First-principles data

ZrFeO3 (space group R3c) by PBE+U → net magnetic moment μ 0.00 μB per atom
Fe4N (space group Pm-3m), ferromagnetic by LAK → net magnetic moment μ 2.24 μB per atom [observed: Fe4N (Pm-3m): saturation moment per atom = 1.8 μB]
FeSe (space group P63/mmc), same cell size and shape as MnSe by HSE06 → net magnetic moment μ 0.00 μB per atom
Co3Rh2Ir (space group Cm), applied [010]–[001] shear of +6.75% by PBEsol → net magnetic moment μ 0.91 μB per atom
GdLaCu4Sn4 (space group P4mm) by PBE+U → net magnetic moment μ 0.71 μB per atom
NiCoO4 (space group R-3m) by PBE+D3(BJ) → net magnetic moment μ 0.16 μB per atom
CoZrH3 (space group Cmcm) by rSCAN → net magnetic moment μ 0.27 μB per atom
CrYAsS (space group P4/nmm), same cell size and shape as LaCrAsS by PBEsol → net magnetic moment μ 0.00 μB per atom
Ga2Ni2Ce (space group I4/mmm) by PW91 (remark: doubtful) → net magnetic moment μ 0.08 μB per atom
rutile FeF2 (space group P42/mnm), [100] axis strained uniaxially by +2% by MS2 → net magnetic moment μ 0.00 μB per atom [observed: FeF2 (amorphous): saturation moment per atom = 1.3 μB (film, approximate; saturated at high field, below 21 K, magnetization)]
ZnMn (space group Pm-3m) by r2SCAN → net magnetic moment μ 1.91 μB per atom
CuNi (space group P-6m2) by LDA → net magnetic moment μ 0.06 μB per atom
TiCoNiGa (space group P4mm) by r2SCAN → net magnetic moment μ 0.33 μB per atom
rutile-type CoF2, under biaxial strain of -4.5% in the (001) plane, other dimensions fixed by PBE+U → net magnetic moment μ 0.00 μB per atom
Li4Fe4As3Bi (space group P4mm), ferromagnetic by rVV10 → net magnetic moment μ 0.11 μB per atom
CuSiN2 (space group Pna21), at a pressure of 2.5 GPa by PBE → net magnetic moment μ 0.20 μB per atom
sarcopside-type Ni3P2O8, at a pressure of 3 GPa by PBEsol → net magnetic moment μ 0.46 μB per atom
fcc Ni by LDA → net magnetic moment μ 0.56 μB per atom [observed: saturation moment per atom = 0.606 μB (at absolute zero)]
NiCo4V3Si4 (space group Pm), under biaxial strain of -2.4% in the (001) plane, other dimensions fixed by PBE → net magnetic moment μ 0.11 μB per atom
MnFeTe2 (space group P-3m1), -0.5% biaxial strain in the (0001) plane by r2SCAN+rVV10 → net magnetic moment μ 1.26 μB per atom
AgTi (space group Pm-3m), same cell size and shape as MgAg by LDA (VWN) → net magnetic moment μ 0.46 μB per atom
Ba2CeRuO6 (space group Fm-3m) by PBEsol → net magnetic moment μ 0.20 μB per atom
Bi2RuAlO6 (space group R3), on the lattice of Bi2RuScO6 by PBEsol → net magnetic moment μ 0.10 μB per atom
Ba2TiRuO6 (space group P4/mmm), -0.5% biaxial strain in the (001) plane by TPSS (remark: doubtful) → net magnetic moment μ 0.11 μB per atom
Co2IrRu (space group C2/m), [010] axis strained uniaxially by -1.6% by LDA → net magnetic moment μ 0.61 μB per atom
Ni4Pt3Fe5 (space group Pm), under biaxial strain of +2.4% in the (001) plane, other dimensions fixed by PBEsol → net magnetic moment μ 1.48 μB per atom
NbVTe4, 2D sheet by PBEsol → net magnetic moment μ 0.29 μB per atom
KCr2Ir2O8 (space group C2/m) by r2SCAN → net magnetic moment μ 0.25 μB per atom
FeNa2O4 (space group Cmcm), under biaxial strain of -2.4% in the (001) plane, other dimensions fixed by HSE06 → net magnetic moment μ 0.29 μB per atom
NiCo5Fe2 (space group P4/mmm) by r2SCAN → net magnetic moment μ 1.89 μB per atom
PtCoFe (space group P3m1), same cell size and shape as FeCoNi by r2SCAN → net magnetic moment μ 1.55 μB per atom
MnTe (space group P63/mmc), +1% biaxial strain in the (0001) plane by PBEsol → net magnetic moment μ 0.00 μB per atom